Calculations on monoclinic La4Rh4O11 (Pm) with DFT (r2SCAN) yield an electron m* (∥ b) of 0.094 m0, an effective electron mass at 2° to the c direction of 21 m0 and a CB effective mass me* at 2° from the a* direction of 27 m0. With hybrid DFT (HSE06), we obtain for tetragonal LaIr2SnP (P4/nmm) a theoretical energy band gap of 0.00 eV. Calculations on tetragonal TiPd4Zn5 (P4/mmm) with DFT (r2SCAN) yield a volume of 14.2 Å^3/atom. Calculations on triclinic CdIn2Te3Se (P1) with r2SCAN+rVV10 yield a theoretical energy band gap of 1.28 eV. Calculations on cubic CsRb2IrH6 (Fm-3m) with r2SCAN shifted to the HSE06 gap yield a refractive index in the long-wavelength limit of 1.85, a high-frequency dielectric constant of 3.42, a refractive index at a wavelength of 589 nm of 1.90, a Vd of 25, a lowest photon energy with direct absorption coefficient α_dir ≥ 1 μm⁻¹ of 4.83 eV and a theoretical onset–gap separation (E_onset − E_gap) of 0.22 eV. With DFT (r2SCAN), we obtain for orthorhombic ordered Ba0.5Ca0.5Ga2 (Immm) a compression modulus of 46 GPa. With r2SCAN+U, we obtain for tetragonal KGdCu2F8 (I422) an average Bader charge of K of 0.90 e, an average Bader charge of Gd of 2.38 e, an average Bader charge of Cu of 1.42 e and an average Bader charge of F of -0.76 e. Calculations on orthorhombic Ag3CuSe2 (Ibam) with DFT (r2SCAN) yield a volume of 20.4 Å^3/atom. With DFT (r2SCAN), we obtain for orthorhombic Y3Ga2Sn3 (Cmcm) an imaginary part of the interband dielectric function at 3 eV of 19 and an imaginary part of the interband dielectric function at 5 eV of 9.3. Calculations on tetragonal Rh2ZnIn (P4/mmm) with DFT (r2SCAN) yield an imaginary part of the interband dielectric function at 0.5 eV of 14, an imaginary part of the interband dielectric function at 0.75 eV of 16, an imaginary part of the interband dielectric function at 1 eV of 17, an imaginary part of the interband dielectric function at 1.25 eV of 18, an imaginary part of the interband dielectric function at 1.5 eV of 19 and an imaginary part of the interband dielectric function at 2 eV of 18. Calculations on orthorhombic bismuth dioxide (Pnna) with DFT (r2SCAN) yield a modulus of rigidity of 34.0 GPa, a Young's modulus of 90.4 GPa, a negative ratio of transverse to axial strain of 0.33, a ρ of 8.96 g cm⁻³, an incompressibility K of 87.5 GPa and a Ranganathan–Ostoja-Starzewski anisotropy index of 2.5. Calculations on recoil-free γ-ray resonance absorption by antimony-121 in monoclinic SbNSe (P21/c) with r2SCAN+rVV10 yield a δ(Sb) relative to InSb of -3.75 mm/s, an antimony nuclear quadrupole coupling e²Qq of 12.14 mm/s, an electric field gradient Vzz at Sb of -27.7 ×10²¹ V/m² and a ηQ(Sb) of 0.62.